DFT results

When NbTi$_2$N$_3$ in P$\bar{3}$m1 is calculated with DFT-PBE, the V/N is 10.0 Å^3/atom.